DFT results

At the r²SCAN+rVV10 level, monoclinic AsBaGa (Cm) shows a minimum Ga–As interatomic distance of 2.64 angstrom and a minimum Ba–As interatomic distance of 3.32 angstrom.
At the r²SCAN+rVV10 level, orthorhombic ordered Rb0.5Li0.5AcS2 (Cmcm) shows a minimum Li–S interatomic distance of 2.44 angstrom, a minimum Ac–S interatomic distance of 2.92 angstrom and a minimum Rb–S interatomic distance of 3.45 angstrom.
According to r2SCAN, monoclinic Au2Pb2Rb (C2/m) has a NN Au–Au separation of 2.87 angstrom, a minimum Au–Pb interatomic distance of 2.89 angstrom and a minimum Rb–Au interatomic distance of 3.47 angstrom.
At the r2SCAN level, hexagonal AlLaSr (P63/mmc) shows a minimum La–Al interatomic distance of 3.22 angstrom and a NN Sr–Sr separation of 3.64 angstrom.